Calculated properties

crystal & system & method & remark & energy relative to the bulk cubic (fluorite, Fm-3m) phase and free H2O at 0 K [meV per cation] \\
\hline
substrate-free cubic CeO$_2$ film (Fm-3m fluorite phase, (110) orientation, 8 cation layers) & H$_2$O coverage of 6 per 42 Å² on each side & r2SCAN+rVV10 & not checked against measurements & -264.8 \\